Simulation summary

| compound | symmetry | case | method | net atomic charge of Ir from Bader analysis, defect charge state +3 [e] | net atomic charge of Ir from Bader analysis, defect charge state +2 [e] | net atomic charge of Ir from Bader analysis, defect charge state +1 [e] | net atomic charge of Ir from Bader analysis, defect charge state 0 [e] | net atomic charge of Ir from Bader analysis, defect charge state -2 [e] | net atomic charge of Ir from Bader analysis, defect charge state -4 [e] |
|---|---|---|---|---|---|---|---|---|---|
| YAG (Y3Al5O12) | Ia-3d | Ir on Al's site, on the 16a site with 6 O neighbours at a mean 1.92 Å | DFT-r2SCAN | 2.34 | 2.11 | 1.81 | 1.41 | 0.41 | -0.78 |